Relaxed structures from a DFT study of Si in place of Hf at the 180° domain wall on (100) in polar orthorhombic (Pca21) HfO2

They can include metastable forms and reference structures, such as a clean host or a free molecule. Learned potentials proposed many of the starting structures, and made any amorphous part.

The defect with the wall at one place (Hf63O128Si), relaxed in r2SCAN+rVV10:
192
Lattice="5.0433 5.0175 0 -5.0433 5.0175 0 -0.0796 -0.0986 41.7542" pbc="T T T"
Hf -4.966 4.941 0.163
Hf 0.077 4.941 0.163
O -2.82 5.783 0.612
O 2.223 5.784 0.612
O -1.266 3.405 1.255
O -1.266 8.422 1.255
O 1.251 3.598 1.362
O 1.251 8.616 1.362
O -0.501 0.787 1.943
O -0.501 5.805 1.943
Hf -2.429 4.882 2.432
Hf 2.614 4.882 2.432
Hf 0.043 2.562 2.774
Hf 0.043 7.58 2.774
O -3.111 6.615 3.243
O 1.933 6.615 3.243
O -1.197 3.931 3.853
O 3.847 3.931 3.853
O -3.723 3.915 3.98
O 1.32 3.915 3.981
O -0.617 1.572 4.53
O -0.617 6.59 4.53
Hf -2.465 2.543 5.037
Hf -2.465 7.561 5.037
Hf 0.059 4.872 5.387
Hf 0.059 9.89 5.387
O -3.139 5.845 5.887
O 1.904 5.845 5.887
O -1.204 3.494 6.447
O -1.204 8.511 6.447
O 1.315 3.496 6.596
O 1.315 8.514 6.596
O -0.621 0.822 7.152
O -0.621 5.84 7.152
Hf -2.465 4.861 7.655
Hf 2.579 4.861 7.655
Hf 0.058 2.534 8.001
Hf 0.058 7.552 8.001
O -3.141 6.575 8.505
O 1.902 6.575 8.505
O -1.208 3.896 9.06
O 3.835 3.896 9.06
O -3.729 3.902 9.203
O 1.314 3.902 9.203
O -0.608 1.557 9.785
O -0.608 6.575 9.785
Hf -2.468 2.523 10.27
Hf -2.468 7.54 10.27
Hf 0.06 4.849 10.615
Hf 0.06 9.866 10.615
O -3.113 5.797 11.1
O 1.931 5.797 11.1
O -1.217 3.495 11.679
O -1.217 8.513 11.679
O 1.302 3.45 11.788
O 1.302 8.468 11.787
O -0.523 0.755 12.454
O -0.523 5.773 12.454
Hf -2.478 4.85 12.877
Hf 2.566 4.85 12.877
Hf 0.081 2.531 13.209
Hf 0.081 7.549 13.209
O -2.849 6.691 13.603
O 2.194 6.691 13.602
O -1.318 3.748 14.348
O -3.838 4.086 14.345
O 1.205 4.086 14.346
O 3.725 3.748 14.35
O 0.21 1.667 15.088
O 0.209 6.683 15.087
Hf 2.329 2.518 15.485
Hf 2.329 7.536 15.484
Hf -0.157 4.841 15.813
Hf -0.157 9.859 15.816
O -2.108 5.76 16.243
O 2.932 5.76 16.245
O 1.105 3.429 16.9
O 1.104 8.446 16.895
O -1.416 3.476 17.024
O -1.417 8.497 17.03
O 0.49 0.76 17.587
O 0.491 5.774 17.587
Hf -2.697 4.816 18.081
Hf 2.345 4.816 18.083
Hf -0.165 2.491 18.422
Hf -0.167 7.503 18.424
O -2.012 6.525 18.925
O 3.046 6.518 18.927
O -3.953 3.853 19.463
O 1.096 3.852 19.482
O -1.432 3.85 19.656
O 3.61 3.838 19.672
O 0.533 1.497 20.18
O 0.537 6.505 20.171
Hf 2.347 2.48 20.713
Hf 2.351 7.499 20.702
Hf -0.154 4.807 21.039
Hf -0.168 9.833 21.032
O -1.948 5.833 21.596
O 3.068 5.819 21.605
O 1.074 8.471 22.024
O 1.086 3.442 22.081
O -1.429 3.441 22.287
O -1.45 8.49 22.337
O 0.582 0.773 22.773
O 0.555 5.785 22.786
Hf -2.666 4.834 23.342
Hf 2.345 4.826 23.366
Hf -0.177 2.415 23.64
Hf -0.157 7.5 23.649
O 3.103 6.469 24.272
O -1.928 6.481 24.363
O 1.266 8.641 24.539
O 1.19 3.635 24.694
O -1.38 3.793 24.88
O 3.83 3.961 25.038
O 0.677 6.381 25.259
O 0.549 1.174 25.367
Hf 2.244 7.474 26.003
Hf -0.245 4.87 26.087
Si 4.724 4.952 26.072
Hf 2.186 2.394 26.189
O 3.547 5.835 26.863
O -1.612 5.98 26.965
O 0.737 9.054 27.036
O 0.944 3.863 27.294
O -1.64 3.496 27.514
O 3.341 3.404 27.631
O 1.158 6.484 27.748
O 1.145 1.473 27.867
Hf -2.675 5.013 28.543
Hf 2.413 4.984 28.535
Hf -0.153 2.654 28.844
Hf -0.176 7.64 28.771
O -1.715 6.489 29.539
O 3.312 6.528 29.489
O -3.934 3.95 29.781
O 1.129 3.984 29.871
O -1.396 3.945 30.116
O 3.663 3.943 30.115
O 0.698 1.564 30.528
O 0.696 6.58 30.503
Hf -2.64 2.585 31.118
Hf 2.42 2.6 31.138
Hf -0.132 4.976 31.448
Hf 4.909 4.97 31.446
O 3.134 5.947 32.031
O -1.908 5.955 32.054
O 1.126 3.587 32.49
O 1.126 8.613 32.459
O -1.393 3.577 32.709
O -1.39 8.599 32.711
O 0.585 0.923 33.206
O 0.599 5.952 33.195
Hf -2.652 4.931 33.747
Hf 2.393 4.932 33.751
Hf -0.14 2.601 34.079
Hf -0.143 7.614 34.083
O -1.95 6.625 34.624
O 3.09 6.626 34.619
O -3.925 3.95 35.122
O 1.12 3.958 35.13
O -1.403 3.965 35.313
O 3.641 3.965 35.314
O 0.554 1.603 35.849
O 0.553 6.619 35.847
Hf -2.662 2.586 36.361
Hf 2.381 2.587 36.363
Hf -0.141 4.92 36.709
Hf 4.902 4.922 36.707
O -1.978 5.895 37.229
O 3.065 5.894 37.227
O 1.115 3.55 37.76
O 1.115 8.569 37.757
O -1.41 3.531 37.902
O -1.41 8.55 37.902
O 0.51 0.85 38.503
O 0.512 5.869 38.502
Hf -2.648 4.9 38.975
Hf 2.395 4.9 38.976
Hf -0.177 2.579 39.316
Hf -0.177 7.597 39.315
O -2.101 6.672 39.809
O 2.942 6.673 39.809
O -3.859 3.862 40.383
O 1.185 3.863 40.384
O -1.341 4.055 40.497
O 3.703 4.055 40.498
O 0.218 1.677 41.137
O 0.218 6.694 41.137
Hf -2.684 2.521 41.586
Hf 2.359 2.521 41.586

The defect with the wall at one place (Hf63O128Si), relaxed in r2SCAN+rVV10:
192
Lattice="5.0433 5.0175 0 -5.0433 5.0175 0 -0.0796 -0.0986 41.7542" pbc="T T T"
Hf 0.082 4.923 0.163
Hf 0.082 9.941 0.163
O -2.818 5.769 0.604
O 2.225 5.769 0.603
O -1.263 3.398 1.249
O -1.263 8.415 1.248
O 1.256 3.586 1.359
O 1.256 8.604 1.36
O -0.502 0.78 1.935
O -0.502 5.797 1.935
Hf -2.433 4.879 2.43
Hf 2.611 4.879 2.43
Hf 0.038 2.556 2.77
Hf 0.038 7.574 2.769
O -3.119 6.612 3.235
O 1.925 6.613 3.235
O -1.204 3.93 3.843
O 3.841 3.93 3.84
O -3.731 3.913 3.98
O 1.312 3.914 3.978
O -0.636 1.573 4.516
O -0.635 6.589 4.515
Hf -2.477 2.549 5.035
Hf -2.476 7.566 5.034
Hf 0.042 4.877 5.379
Hf 0.043 9.895 5.381
O -3.165 5.861 5.882
O 1.871 5.864 5.88
O -1.225 3.508 6.435
O -1.222 8.525 6.423
O 1.297 3.513 6.602
O 1.298 8.535 6.608
O -0.659 0.849 7.125
O -0.662 5.859 7.127
Hf -2.488 4.883 7.655
Hf 2.555 4.884 7.651
Hf 0.022 2.55 7.991
Hf 0.03 7.556 7.995
O -3.21 6.569 8.513
O 1.859 6.58 8.513
O -1.24 3.913 9.046
O 3.813 3.912 9.007
O -3.755 3.901 9.243
O 1.283 3.917 9.229
O -0.693 1.566 9.744
O -0.691 6.562 9.735
Hf -2.498 2.549 10.288
Hf 2.541 2.551 10.27
Hf -0.002 4.866 10.617
Hf 0.025 9.912 10.595
O 1.785 5.901 11.149
O -3.204 5.879 11.155
O -1.234 8.566 11.554
O -1.253 3.518 11.671
O 1.26 3.506 11.868
O 1.279 8.579 11.908
O -0.722 0.86 12.351
O -0.714 5.87 12.37
Hf -2.506 4.912 12.923
Hf 2.511 4.906 12.884
Hf 0.006 7.574 13.211
Hf 0.017 2.482 13.269
O -3.225 6.578 13.776
O 1.846 6.641 13.82
O 3.621 3.684 14.017
O -1.313 3.801 14.297
O 1.234 3.929 14.484
O -4.001 4.025 14.701
O -0.709 6.49 14.947
O -0.607 1.304 15.044
Hf -2.406 7.605 15.467
Hf -2.555 2.613 15.558
Hf 0.074 4.902 15.853
Si -4.861 5.127 15.964
O -3.306 5.845 16.353
O 1.797 5.937 16.44
O -1.015 8.891 16.523
O -1.112 3.529 16.898
O 1.491 3.508 17.089
O 1.423 8.524 17.16
O -0.465 0.875 17.536
O -0.754 6.013 17.535
Hf 2.757 4.909 18.036
Hf -2.432 4.89 18.134
Hf 0.174 2.582 18.459
Hf 0.216 7.517 18.459
O -3.106 6.568 19.015
O 2.001 6.554 18.993
O -1.086 8.878 19.398
O -1.104 3.938 19.5
O -3.619 3.902 19.718
O 1.434 3.929 19.676
O -0.554 1.551 20.185
O -0.514 6.575 20.224
Hf -2.357 2.546 20.746
Hf -2.354 7.572 20.715
Hf -4.866 4.897 21.07
Hf 0.171 4.874 21.073
O -3.05 5.87 21.591
O 1.993 5.865 21.596
O -1.094 3.513 22.125
O -1.093 8.553 22.09
O -3.619 3.517 22.294
O 1.428 3.505 22.279
O -0.511 0.844 22.847
O -0.516 5.856 22.855
Hf 2.681 4.882 23.343
Hf -2.363 4.885 23.351
Hf 0.167 2.558 23.69
Hf 0.168 7.572 23.683
O -3.019 6.619 24.177
O 2.025 6.618 24.175
O -1.116 3.901 24.748
O 3.929 3.897 24.735
O -3.639 3.947 24.867
O 1.405 3.95 24.861
O -0.429 1.619 25.52
O -0.425 6.641 25.523
Hf -2.382 2.542 25.953
Hf -2.379 7.56 25.952
Hf -4.866 4.863 26.28
Hf 0.178 4.864 26.28
O -2.753 5.719 26.674
O 2.288 5.718 26.674
O 1.297 3.302 27.416
O -1.225 3.641 27.414
O 1.297 8.319 27.419
O -1.224 8.66 27.411
O 0.302 0.701 28.157
O 0.301 5.718 28.158
Hf -2.626 4.863 28.556
Hf 2.416 4.863 28.555
Hf -0.07 2.542 28.884
Hf -0.07 7.56 28.885
O -2.027 6.642 29.307
O 3.016 6.641 29.307
O 1.189 3.95 29.971
O -3.855 3.95 29.972
O -1.335 3.902 30.079
O 3.708 3.902 30.078
O 0.559 1.604 30.659
O 0.56 6.622 30.659
Hf -2.616 2.557 31.146
Hf 2.427 2.557 31.146
Hf -0.091 4.881 31.489
Hf -0.091 9.899 31.489
O -1.951 5.848 31.972
O 3.092 5.848 31.972
O 1.167 3.506 32.554
O 1.167 8.523 32.555
O -1.356 3.513 32.695
O -1.356 8.531 32.695
O 0.574 0.837 33.251
O 0.574 5.854 33.251
Hf -2.624 4.88 33.757
Hf 2.419 4.88 33.757
Hf -0.105 2.551 34.102
Hf -0.105 7.569 34.102
O -1.953 6.596 34.602
O 3.09 6.596 34.602
O -3.89 3.925 35.158
O 1.153 3.925 35.157
O -1.369 3.925 35.305
O 3.674 3.925 35.305
O 0.563 1.577 35.868
O 0.563 6.594 35.868
Hf -2.638 2.555 36.368
Hf 2.405 2.555 36.368
Hf -0.117 4.882 36.717
Hf -0.116 9.899 36.717
O -1.966 5.854 37.221
O 3.077 5.854 37.221
O 1.138 3.514 37.771
O 1.138 8.531 37.771
O -1.39 3.5 37.897
O -1.39 8.517 37.897
O 0.52 0.816 38.508
O 0.52 5.834 38.508
Hf -2.632 4.873 38.978
Hf 2.411 4.873 38.978
Hf -0.162 2.552 39.318
Hf -0.162 7.569 39.319
O -2.096 6.653 39.804
O 2.947 6.653 39.804
O -3.849 3.844 40.386
O 1.194 3.843 40.386
O -1.329 4.034 40.491
O 3.714 4.035 40.49
O 0.219 1.661 41.139
O 0.219 6.679 41.139
Hf -2.676 2.506 41.586
Hf 2.368 2.506 41.585

The defect with the wall at one place (Hf63O128Si), relaxed in r2SCAN+rVV10:
192
Lattice="5.0433 5.0175 0 -5.0433 5.0175 0 -0.0796 -0.0986 41.7542" pbc="T T T"
Hf 0.075 4.915 0.168
Hf 0.075 9.933 0.168
O -2.813 5.766 0.613
O 2.23 5.766 0.613
O -1.257 3.392 1.257
O -1.257 8.409 1.257
O 1.262 3.582 1.362
O 1.262 8.6 1.362
O -0.488 0.775 1.946
O -0.488 5.792 1.946
Hf -2.417 4.872 2.436
Hf 2.627 4.872 2.436
Hf 0.06 2.55 2.777
Hf 0.06 7.567 2.777
O -3.089 6.609 3.245
O 1.954 6.609 3.245
O -1.173 3.927 3.852
O 3.87 3.927 3.852
O -3.7 3.91 3.977
O 1.343 3.909 3.978
O -0.591 1.569 4.531
O -0.591 6.587 4.531
Hf -2.436 2.546 5.039
Hf -2.436 7.563 5.039
Hf 0.092 4.872 5.388
Hf 0.092 9.89 5.387
O -3.105 5.847 5.885
O 1.939 5.846 5.885
O -1.167 3.498 6.445
O -1.167 8.515 6.445
O 1.355 3.502 6.591
O 1.355 8.519 6.59
O -0.577 0.83 7.151
O -0.577 5.848 7.15
Hf -2.421 4.87 7.654
Hf 2.622 4.871 7.654
Hf 0.106 2.541 8.001
Hf 0.105 7.56 8
O -3.086 6.59 8.501
O 1.955 6.589 8.501
O -1.153 3.913 9.055
O 3.89 3.913 9.057
O -3.675 3.919 9.192
O 1.368 3.916 9.195
O -0.548 1.575 9.783
O -0.551 6.594 9.781
Hf -2.408 2.545 10.266
Hf -2.407 7.564 10.267
Hf -4.919 4.867 10.612
Hf 0.125 4.871 10.611
O -3.047 5.819 11.092
O 2.002 5.813 11.091
O -1.149 3.521 11.672
O -1.15 8.538 11.678
O 1.37 3.474 11.78
O 1.371 8.486 11.768
O -0.443 5.801 12.444
O -0.443 0.78 12.452
Hf -2.404 4.886 12.867
Hf 2.642 4.881 12.87
Hf 0.153 2.564 13.201
Hf 0.161 7.578 13.207
O -2.765 6.729 13.599
O 2.296 6.729 13.585
O -1.234 3.796 14.347
O -3.765 4.133 14.299
O 1.289 4.122 14.335
O 3.803 3.777 14.362
O 0.303 1.72 15.084
O 0.321 6.708 15.072
Hf -2.623 2.565 15.47
Hf 2.401 2.565 15.485
Hf -0.056 4.872 15.815
Hf -0.075 9.907 15.794
O -1.981 5.825 16.235
O 3.021 5.811 16.251
O 1.184 8.531 16.789
O 1.197 3.483 16.905
O -1.314 3.51 17.042
O -1.332 8.58 17.075
O 0.615 0.816 17.564
O 0.599 5.83 17.59
Hf -2.579 4.894 18.062
Hf 2.433 4.897 18.099
Hf -0.061 7.582 18.4
Hf -0.075 2.481 18.453
O 3.144 6.578 18.927
O -1.927 6.649 18.971
O -3.683 3.699 19.227
O 1.251 3.808 19.497
O -1.29 3.917 19.662
O 3.94 4.016 19.879
O 0.639 6.497 20.137
O 0.538 1.304 20.231
Hf 2.347 7.6 20.649
Hf 2.494 2.604 20.736
Hf -0.128 4.892 21.031
Si 4.8 5.12 21.148
O 3.242 5.836 21.527
O -1.864 5.924 21.606
O 0.951 8.873 21.721
O 1.054 3.518 22.083
O -1.548 3.504 22.27
O -1.484 8.517 22.339
O 0.403 0.864 22.715
O 0.692 6 22.716
Hf -2.811 4.907 23.217
Hf 2.373 4.883 23.315
Hf -0.228 2.576 23.639
Hf -0.261 7.52 23.632
O -2.048 6.548 24.168
O 3.051 6.561 24.194
O 1.035 8.878 24.582
O 1.051 3.932 24.68
O -1.486 3.918 24.862
O 3.567 3.894 24.901
O 0.51 1.542 25.355
O 0.468 6.569 25.393
Hf 2.307 2.539 25.925
Hf 2.302 7.564 25.897
Hf 4.821 4.892 26.248
Hf -0.218 4.872 26.251
O -2.032 5.868 26.782
O 3.013 5.873 26.777
O 1.045 3.507 27.302
O 1.043 8.547 27.27
O -1.479 3.508 27.477
O -1.475 8.535 27.49
O 0.485 0.852 27.999
O 0.491 5.864 28.007
Hf -2.73 4.881 28.527
Hf 2.315 4.883 28.534
Hf -0.207 2.549 28.871
Hf -0.208 7.561 28.865
O -2.031 6.579 29.387
O 3.013 6.58 29.39
O -3.986 3.908 29.91
O 1.058 3.913 29.922
O -1.464 3.916 30.091
O 3.58 3.914 30.095
O 0.495 1.561 30.622
O 0.491 6.582 30.624
Hf 2.327 2.543 31.147
Hf 2.325 7.561 31.145
Hf -0.193 4.877 31.487
Hf 4.849 4.877 31.485
O -2.024 5.857 32
O 3.019 5.858 32
O 1.071 3.509 32.539
O 1.07 8.528 32.536
O -1.45 3.505 32.703
O -1.45 8.524 32.704
O 0.5 0.839 33.242
O 0.501 5.857 33.243
Hf -2.705 4.878 33.76
Hf 2.339 4.877 33.761
Hf -0.183 2.546 34.102
Hf -0.183 7.563 34.102
O -2.017 6.584 34.612
O 3.026 6.584 34.613
O -3.96 3.912 35.155
O 1.083 3.912 35.156
O -1.437 3.919 35.312
O 3.606 3.919 35.313
O 0.506 1.567 35.865
O 0.506 6.584 35.866
Hf -2.695 2.545 36.373
Hf 2.348 2.545 36.373
Hf -0.169 4.873 36.719
Hf 4.875 4.873 36.719
O -2.011 5.849 37.225
O 3.033 5.849 37.225
O 1.095 3.509 37.775
O 1.095 8.527 37.774
O -1.432 3.491 37.905
O -1.432 8.509 37.905
O 0.486 0.81 38.508
O 0.486 5.827 38.508
Hf -2.664 4.868 38.983
Hf 2.379 4.868 38.983
Hf -0.189 2.546 39.324
Hf -0.189 7.563 39.324
O -2.117 6.643 39.809
O 2.926 6.643 39.809
O -3.866 3.834 40.392
O 1.177 3.834 40.392
O -1.347 4.027 40.498
O 3.696 4.027 40.499
O 0.207 1.65 41.142
O 0.207 6.668 41.142
Hf -2.68 2.502 41.592
Hf 2.364 2.502 41.592

The defect with the wall at one place (Hf63O128Si), relaxed in r2SCAN+rVV10:
192
Lattice="5.0433 5.0175 0 -5.0433 5.0175 0 -0.0796 -0.0986 41.7542" pbc="T T T"
Hf 0.083 4.915 0.166
Hf 0.083 9.932 0.166
O -2.806 5.768 0.611
O 2.237 5.768 0.611
O -1.252 3.396 1.256
O -1.252 8.413 1.256
O 1.268 3.583 1.363
O 1.268 8.601 1.363
O -0.483 0.779 1.945
O -0.483 5.797 1.945
Hf -2.414 4.878 2.437
Hf 2.629 4.879 2.437
Hf 0.061 2.555 2.779
Hf 0.06 7.573 2.779
O -3.09 6.615 3.248
O 1.953 6.615 3.248
O -1.175 3.935 3.854
O 3.868 3.935 3.854
O -3.703 3.917 3.984
O 1.34 3.917 3.984
O -0.598 1.578 4.533
O -0.598 6.596 4.533
Hf -2.441 2.557 5.045
Hf -2.441 7.574 5.045
Hf 0.084 4.883 5.393
Hf 0.085 9.901 5.393
O -3.118 5.863 5.893
O 1.926 5.863 5.893
O -1.178 3.513 6.451
O -1.178 8.531 6.451
O 1.345 3.518 6.606
O 1.345 8.536 6.605
O -0.595 0.848 7.152
O -0.595 5.866 7.152
Hf -2.435 4.889 7.665
Hf 2.608 4.89 7.664
Hf 0.086 2.558 8.01
Hf 0.086 7.576 8.01
O -3.113 6.602 8.518
O 1.929 6.601 8.518
O -1.173 3.932 9.065
O 3.87 3.933 9.067
O -3.695 3.934 9.219
O 1.348 3.933 9.22
O -0.588 1.586 9.775
O -0.589 6.603 9.776
Hf -2.432 2.565 10.283
Hf -2.432 7.584 10.282
Hf -4.949 4.893 10.629
Hf 0.096 4.894 10.628
O -3.104 5.87 11.135
O 1.943 5.865 11.132
O -1.167 3.529 11.684
O -1.169 8.544 11.688
O 1.353 3.521 11.828
O 1.354 8.537 11.823
O -0.566 0.845 12.413
O -0.564 5.865 12.412
Hf -2.424 4.899 12.896
Hf 2.617 4.895 12.9
Hf 0.106 2.571 13.247
Hf 0.106 7.588 13.244
O -3.061 6.647 13.734
O 1.98 6.641 13.721
O -1.172 3.919 14.306
O 3.871 3.923 14.319
O -3.69 3.976 14.395
O 1.342 3.972 14.415
O -0.472 1.635 15.081
O -0.453 6.674 15.087
Hf -2.432 2.556 15.502
Hf -2.425 7.593 15.513
Hf -4.896 4.875 15.83
Hf 0.113 4.877 15.846
O -2.728 5.735 16.219
O 2.225 5.729 16.235
O 1.254 8.347 16.92
O 1.25 3.323 16.974
O -1.26 3.626 16.985
O -1.268 8.709 17.023
O 0.329 0.724 17.688
O 0.246 5.741 17.738
Hf -2.622 4.912 18.112
Hf 2.352 4.891 18.112
Hf -0.067 7.624 18.448
Hf -0.126 2.501 18.459
O 2.945 6.664 18.82
O -2.079 6.76 18.899
O -3.795 3.878 19.409
O 1.203 3.849 19.565
O -1.326 3.962 19.618
O 3.825 4.12 19.821
O 0.495 6.618 20.216
O 0.208 1.415 20.257
Hf 2.522 2.617 20.744
Hf -2.708 2.668 20.652
Hf -0.09 4.867 21.041
Si 4.439 5.231 21.119
O -1.985 5.864 21.521
O 2.935 5.87 21.506
O 1.175 3.412 22.121
O -1.356 3.525 22.204
O 1.226 8.316 22.236
O -1.306 8.691 22.194
O 0.292 0.668 22.589
O 0.493 5.763 22.836
Hf -2.721 4.811 23.22
Hf 2.345 4.849 23.354
Hf -0.165 2.493 23.607
Hf -0.136 7.555 23.606
O -2.084 6.593 24.067
O 3.039 6.565 24.133
O -3.952 3.927 24.721
O 1.088 3.878 24.702
O -1.421 3.882 24.798
O 3.614 3.872 24.848
O 0.509 1.513 25.325
O 0.517 6.569 25.38
Hf 2.353 2.497 25.878
Hf 2.358 7.553 25.894
Hf -0.163 4.849 26.226
Hf -0.165 9.854 26.247
O -2.005 5.813 26.729
O 3.037 5.833 26.742
O 1.095 3.47 27.284
O 1.099 8.489 27.31
O -1.422 3.481 27.443
O -1.425 8.495 27.454
O 0.531 0.819 27.979
O 0.514 5.821 27.991
Hf -2.68 4.85 28.51
Hf 2.357 4.851 28.503
Hf -0.158 2.521 28.849
Hf -0.16 7.535 28.854
O -1.997 6.557 29.361
O 3.048 6.557 29.361
O -3.941 3.895 29.909
O 1.102 3.89 29.905
O -1.417 3.89 30.066
O 3.624 3.889 30.07
O 0.529 1.542 30.605
O 0.531 6.56 30.609
Hf 2.364 2.523 31.126
Hf 2.366 7.54 31.126
Hf -0.155 4.854 31.47
Hf 4.888 4.854 31.469
O -1.989 5.835 31.981
O 3.053 5.836 31.982
O 1.107 3.488 32.523
O 1.108 8.505 32.525
O -1.414 3.487 32.685
O -1.414 8.504 32.687
O 0.532 0.821 33.228
O 0.531 5.837 33.229
Hf -2.672 4.86 33.745
Hf 2.371 4.86 33.745
Hf -0.152 2.528 34.089
Hf -0.152 7.546 34.089
O -1.99 6.569 34.6
O 3.054 6.57 34.6
O -3.932 3.899 35.143
O 1.111 3.899 35.142
O -1.409 3.904 35.3
O 3.634 3.904 35.3
O 0.532 1.554 35.855
O 0.532 6.571 35.855
Hf -2.671 2.535 36.361
Hf 2.372 2.535 36.361
Hf -0.147 4.862 36.709
Hf 4.896 4.862 36.71
O -1.989 5.84 37.217
O 3.054 5.84 37.217
O 1.115 3.501 37.765
O 1.115 8.519 37.765
O -1.412 3.484 37.897
O -1.412 8.501 37.897
O 0.503 0.804 38.501
O 0.503 5.821 38.501
Hf -2.648 4.863 38.976
Hf 2.396 4.863 38.976
Hf -0.173 2.54 39.318
Hf -0.173 7.557 39.318
O -2.105 6.64 39.805
O 2.938 6.64 39.805
O -3.855 3.834 40.387
O 1.188 3.834 40.387
O -1.335 4.023 40.494
O 3.708 4.023 40.494
O 0.217 1.65 41.139
O 0.217 6.667 41.139
Hf -2.67 2.503 41.588
Hf 2.373 2.503 41.588

The defect with the wall at one place (Hf63O128Si), relaxed in r2SCAN+rVV10:
192
Lattice="5.0433 5.0175 0 -5.0433 5.0175 0 -0.0796 -0.0986 41.7542" pbc="T T T"
Hf 0.089 4.916 0.167
Hf 0.089 9.934 0.167
O -2.799 5.771 0.611
O 2.244 5.771 0.611
O -1.245 3.402 1.256
O -1.245 8.419 1.257
O 1.275 3.588 1.363
O 1.275 8.605 1.363
O -0.476 0.785 1.945
O -0.476 5.803 1.945
Hf -2.409 4.886 2.438
Hf 2.634 4.886 2.438
Hf 0.066 2.562 2.78
Hf 0.066 7.58 2.78
O -3.085 6.623 3.249
O 1.958 6.623 3.249
O -1.17 3.945 3.854
O 3.873 3.945 3.854
O -3.699 3.927 3.986
O 1.344 3.927 3.986
O -0.596 1.589 4.534
O -0.596 6.606 4.534
Hf -2.437 2.57 5.047
Hf -2.437 7.587 5.047
Hf 0.087 4.895 5.396
Hf 0.087 9.913 5.395
O -3.118 5.878 5.896
O 1.926 5.878 5.896
O -1.177 3.529 6.452
O -1.177 8.546 6.453
O 1.347 3.535 6.611
O 1.347 8.552 6.61
O -0.596 0.865 7.152
O -0.596 5.883 7.152
Hf -2.435 4.908 7.668
Hf 2.608 4.908 7.668
Hf 0.085 2.575 8.013
Hf 0.085 7.593 8.013
O -3.117 6.618 8.524
O 1.924 6.617 8.524
O -1.173 3.952 9.067
O 3.869 3.952 9.069
O 1.347 3.95 9.229
O -3.697 3.951 9.228
O -0.598 1.604 9.772
O -0.599 6.622 9.773
Hf -2.434 2.587 10.288
Hf -2.434 7.605 10.289
Hf -4.955 4.917 10.634
Hf 0.09 4.918 10.633
O -3.12 5.9 11.145
O 1.928 5.897 11.144
O -1.172 3.553 11.687
O -1.174 8.569 11.694
O 1.352 3.552 11.847
O 1.35 8.565 11.841
O -0.592 0.884 12.395
O -0.589 5.903 12.393
Hf -2.433 4.927 12.906
Hf 2.609 4.926 12.909
Hf 0.094 2.597 13.254
Hf 0.089 7.613 13.252
O -3.101 6.644 13.766
O 1.928 6.639 13.76
O -1.169 3.972 14.308
O 3.87 3.971 14.325
O -3.692 3.982 14.441
O 1.349 3.974 14.463
O -0.579 1.623 15.009
O -0.586 6.652 15.025
Hf -2.424 2.606 15.511
Hf 2.61 2.606 15.529
Hf -4.957 4.926 15.865
Hf 0.094 4.944 15.889
O -3.117 5.912 16.381
O 1.965 5.89 16.368
O -1.167 3.566 16.931
O -1.18 8.582 16.991
O 1.357 8.556 17.007
O 1.351 3.549 17.061
O -0.56 0.876 17.629
O -0.53 5.913 17.666
Hf -2.437 4.928 18.119
Hf 2.589 4.942 18.132
Hf 0.125 2.578 18.484
Hf 0.135 7.702 18.503
O 1.985 6.67 18.95
O -2.981 6.729 18.978
O -1.188 3.909 19.527
O -3.674 4.042 19.553
O 1.31 4.046 19.662
O 3.871 4.146 19.752
O -0.495 1.59 20.229
O -0.3 6.785 20.29
Hf -2.53 2.699 20.66
Hf -2.386 7.581 20.743
Hf -0.051 4.908 21.045
Si 4.264 5.22 21.143
O -2.144 5.733 21.506
O 2.688 5.768 21.516
O 1.28 3.303 22.152
O -1.247 3.542 22.19
O -1.232 8.756 22.189
O 1.33 8.208 22.262
O 0.251 0.692 22.462
O 0.439 5.709 22.861
Hf -2.688 4.77 23.218
Hf 2.328 4.811 23.379
Hf -0.111 2.451 23.586
Hf -0.104 7.541 23.602
O 3.077 6.531 24.116
O -2.056 6.573 24.052
O 1.097 3.847 24.724
O -3.945 3.911 24.713
O -1.4 3.85 24.785
O 3.632 3.836 24.846
O 0.547 1.468 25.303
O 0.554 6.54 25.365
Hf 2.377 2.464 25.873
Hf 2.386 7.525 25.876
Hf -0.144 4.82 26.222
Hf -0.146 9.826 26.242
O -1.98 5.785 26.722
O 3.06 5.81 26.734
O 1.116 3.441 27.283
O 1.122 8.462 27.3
O -1.4 3.455 27.435
O -1.405 8.47 27.45
O 0.553 0.795 27.97
O 0.534 5.797 27.983
Hf -2.66 4.824 28.503
Hf 2.377 4.828 28.496
Hf -0.137 2.497 28.844
Hf -0.139 7.511 28.848
O -1.978 6.534 29.355
O 3.067 6.535 29.356
O -3.922 3.874 29.902
O 1.121 3.871 29.9
O -1.398 3.868 30.06
O 3.644 3.868 30.065
O 0.549 1.521 30.6
O 0.55 6.54 30.604
Hf 2.382 2.506 31.121
Hf 2.384 7.522 31.121
Hf -0.138 4.836 31.466
Hf -0.139 9.853 31.465
O -1.972 5.819 31.977
O 3.071 5.819 31.978
O 1.125 3.472 32.519
O 1.125 8.489 32.52
O -1.398 3.471 32.681
O -1.398 8.489 32.684
O 0.547 0.807 33.224
O 0.546 5.823 33.225
Hf -2.657 4.847 33.741
Hf 2.386 4.847 33.742
Hf -0.137 2.514 34.086
Hf -0.138 7.531 34.086
O -1.976 6.557 34.597
O 3.067 6.557 34.597
O -3.919 3.888 35.139
O 1.124 3.888 35.139
O -1.395 3.893 35.297
O 3.648 3.893 35.298
O 0.545 1.544 35.853
O 0.545 6.561 35.853
Hf -2.659 2.528 36.359
Hf 2.384 2.528 36.359
Hf -0.136 4.854 36.708
Hf -0.136 9.871 36.708
O -1.978 5.833 37.215
O 3.066 5.834 37.215
O 1.127 3.495 37.763
O 1.126 8.513 37.763
O -1.402 3.478 37.895
O -1.402 8.496 37.896
O 0.511 0.799 38.5
O 0.511 5.817 38.5
Hf -2.638 4.86 38.975
Hf 2.405 4.86 38.975
Hf -0.164 2.536 39.317
Hf -0.164 7.554 39.317
O -2.098 6.638 39.804
O 2.945 6.638 39.804
O -3.848 3.834 40.387
O 1.196 3.834 40.387
O -1.327 4.022 40.493
O 3.716 4.022 40.493
O 0.223 1.651 41.139
O 0.223 6.668 41.139
Hf -2.662 2.506 41.588
Hf 2.381 2.506 41.588
